Simulation summary

According to LAK, orthorhombic PtPdGe₂ (space group Pmn2₁) ((001) in-plane biaxial strain of +1.5%) has an electronic density of states near the Fermi level (within about 0.2 eV) of 0.238 states/eV per atom.
According to optB88-vdW, monoclinic Ti₂MoSiGe₅ (space group C2) has an electronic density of states near the Fermi level (within about 0.2 eV) of 0.329 states/eV per atom.
At the SG4 level, monoclinic TaTiSi₃C₅ (space group Cm) shows an electronic density of states near the Fermi level (within about 0.2 eV) of 0.184 states/eV per atom.
At the HSE06 level, Mg2Ni2Si3 (space group C2/m) shows an electronic density of states near the Fermi level (within about 0.2 eV) of 0.222 states/eV per atom.
According to PBEsol, Pd2Se3 (space group R-3) (on the lattice of Pd2Te3) has an electronic density of states near the Fermi level (within about 0.2 eV) of 0.521 states/eV per atom.
According to HSE06, CdAuP (space group P63/mmc) has an electronic density of states near the Fermi level (within about 0.2 eV) of 0.243 states/eV per atom.
According to optB86b-vdW, tetragonal LiPt₄PdSb (space group P4/mmm) has an electronic density of states near the Fermi level (within about 0.2 eV) of 0.621 states/eV per atom.
At the r²SCAN level, tetragonal MnPd₈ (space group I4/mmm) ((110) in-plane biaxial strain of -0.5%) shows an electronic density of states near the Fermi level (within about 0.2 eV) of 0.860 states/eV per atom, an electron spin polarization in an energy window around E_F of -29.52 %, a max. atomic spin moment m_s of 4.258 μB, an E_strain of 0.415 meV per atom and a direction-averaged in-plane stress σ_ip (positive for tension) of -0.855 GPa.
According to HISS, orthorhombic Pt₄NiAl₂Ru₃ (space group Amm2) (same cell size and shape as Pt₄NiAl₂Co₃) has an electronic density of states near the Fermi level (within about 0.2 eV) of 0.558 states/eV per atom.
At the PBEsol level, rhombohedral Si₃Ge₆C (space group R3m) shows an electronic density of states near the Fermi level (within about 0.2 eV) of 0.072 states/eV per atom.
According to OFR2, orthorhombic Co₂PtAl₄ (space group Imm2) has an electronic density of states near the Fermi level (within about 0.2 eV) of 0.472 states/eV per atom.
At the HSE06 level, tetragonal SrPd₂GaAl (space group I4̄m2) shows an electronic density of states near the Fermi level (within about 0.2 eV) of 0.414 states/eV per atom.
According to HSE06, tetragonal HfNi₂Si₂ (space group I4/mmm) (uniaxial ε_[110] = +1%, ε_⊥ = 0) has an electronic density of states near the Fermi level (within about 0.2 eV) of 0.321 states/eV per atom.
At the PBEsol level, monoclinic NaGaAs (space group C2/m) shows an electronic density of states near the Fermi level (within about 0.2 eV) of 0.101 states/eV per atom.
At the r2SCAN+SOC level, Hf4AuGeC2 (space group P-6m2) (+3% biaxial strain in the (0001) plane, other dimensions held) shows an electronic density of states near the Fermi level (within about 0.2 eV) of 0.438 states/eV per atom, an E_strain of 33.14 meV per atom and a direction-averaged in-plane stress σ_ip (positive for tension) of 10.32 GPa.
At the HSE06 level, tetragonal NiPd₂Co (space group I4/mmm) shows an electronic density of states near the Fermi level (within about 0.2 eV) of 0.325 states/eV per atom, an electron spin polarization in an energy window around E_F of -30.65 % and a max. atomic spin moment m_s of 2.446 μB.
According to LDA, tetragonal CoPtPdSi₃ (space group P4mm) (at p = 20 GPa) has an electronic density of states near the Fermi level (within about 0.2 eV) of 0.469 states/eV per atom.
At the LDA level, trigonal ordered GeMgSe₀.₅Te₁.₅ (space group P3m1) shows an electronic density of states near the Fermi level (within about 0.2 eV) of 0.155 states/eV per atom.
According to PBEsol, Fe6BSi2 (space group P-62m) has an electronic density of states near the Fermi level (within about 0.2 eV) of 0.618 states/eV per atom, an electron spin polarization in an energy window around E_F of -36.81 %, a Voigt–Reuss–Hill shear modulus of 98.87 GPa, a VRH Young's modulus of 257.6 GPa, a C11 of 352.2 GPa and a C12 of 184.3 GPa.
According to r2SCAN-L, tetragonal V₂Cr₃ (space group I4/mmm) (ε_biax = -3% in the (001) plane, all other strains zero) has an electronic density of states near the Fermi level (within about 0.2 eV) of 0.630 states/eV per atom, an E_strain of 42.92 meV per atom and a direction-averaged in-plane stress σ_ip (positive for tension) of -20.11 GPa.
At the OFR2 level, tetragonal Pt₄Cu₃Al (space group I4/mmm) ((001) in-plane biaxial strain of -1%) shows an electronic density of states near the Fermi level (within about 0.2 eV) of 0.406 states/eV per atom.
According to LDA, orthorhombic ZrVW (space group Imma) has an electronic density of states near the Fermi level (within about 0.2 eV) of 1.197 states/eV per atom.
According to PBEsol, orthorhombic RuIn₂ (space group Fddd) has an electronic density of states near the Fermi level (within about 0.2 eV) of 0.124 states/eV per atom.
At the PBEsol level, trigonal InB₂P₂Sb (space group P3m1) shows an electronic density of states near the Fermi level (within about 0.2 eV) of 0.179 states/eV per atom, a Voigt–Reuss–Hill shear modulus of 46.60 GPa, a VRH Young's modulus of 119.3 GPa, a C11 of 135.6 GPa, a C12 of 56.52 GPa and a C13 of 54.43 GPa.
At the r²SCAN level, tetragonal Mo₄Cr (space group I4/m) shows an electronic density of states near the Fermi level (within about 0.2 eV) of 0.623 states/eV per atom.
At the PBEsol level, hexagonal Gd₃Pt₂AuIn₃ (space group P6̄2m) shows an electronic density of states near the Fermi level (within about 0.2 eV) of 0.599 states/eV per atom, an electron spin polarization in an energy window around E_F of -10.58 % and a max. atomic spin moment m_s of 6.990 μB.
According to PBEsol, TmCuGe (space group P63mc) (-1.2% uniaxial strain along [11-20]) has an electronic density of states near the Fermi level (within about 0.2 eV) of 2.845 states/eV per atom, an electron spin polarization in an energy window around E_F of -85.10 %, a max. atomic spin moment m_s of 1.459 μB, an E_strain of 1.015 meV per atom and a uniaxial normal stress (compression negative) of -1.624 GPa.
At the TPSS level, orthorhombic Pt₅Cu (space group Cmmm) shows an electronic density of states near the Fermi level (within about 0.2 eV) of 1.019 states/eV per atom.
According to SCAN, V (space group Im-3m) has an electronic density of states near the Fermi level (within about 0.2 eV) of 1.737 states/eV per atom and a mean Fermi velocity ⟨v_F⟩ of 4.047 10⁵ m/s.
According to MN15-L, rhombohedral ordered Ge₁.₅Si₁.₅C₂ (space group R3m) has an electronic density of states near the Fermi level (within about 0.2 eV) of 0.206 states/eV per atom.
According to PBEsol, MgAg5 (space group P-62m) has an electronic density of states near the Fermi level (within about 0.2 eV) of 0.278 states/eV per atom.
At the revTPSS level, Cr3Si-type V₃Pt (at p = 1.5 GPa) shows an electronic density of states near the Fermi level (within about 0.2 eV) of 1.430 states/eV per atom.